Calculated properties

Calculations on NiAs-type CrTe in P63/mmc with r2SCAN yield a max. phonon frequency of 204 cm-1, a mean phonon frequency of 119 cm-1, a Θ_D from the first moment of the phonon DOS of 228 K, a largest phonon band gap of 0 cm-1, a vibrational energy at 0 K of 22.1 meV/atom and a c_v at 298 K of 0.269 J/g·K.